Calculated properties

At the rev-vdW-DF2 level, HCl adsorbed on the Si-terminated TaSi$_2$(10$\bar{1}$2) surface precovered with 5.9 Si atoms/nm² (1.53 nm² cell) (remark: the search may have missed a lower arrangement of the layer) shows a Cl–H bond length in the adsorbate of 1.31 Å.